Simulation summary

## monoclinic HfO2 (P21/c), Si on Hf's site next to Y on Hf's site, charge 0, spin 1/2, about C1 symmetry, nucleus: O with 1 Si at 1.74 Å, 1 Hf at 2.24 Å and 1 Y at 2.77 Å, 2.13 Å from the atom with the most spin
r2SCAN on HSE06 geometries results
remark: a lower, rearranged state exists
e²qQ/h for ¹⁷O: 7.76 MHz
N↑ − N↓ in the atom's Voronoi cell: 0.447 electrons